Sn interstitial migration in tungsten disilicide (I4/mmm, No. 139) was studied in RPBE on r2SCAN geometries (remark: not checked against measurements; may not be converged with the cell's size; a lower, disordered structure isn't counted), where its dissolution energy of Sn at the rate-limiting saddle point (reference: bulk tin) equals 10.62 eV. Within optB86b-vdW on r2SCAN geometries, Mn interstitial migration in tantalum metal (Im-3m, No. 229) (remark: not checked against measurements; a lower path may be missing) is found to have a dissolution energy of Mn at the rate-limiting saddle point (reference: bulk manganese) of 3.25 eV.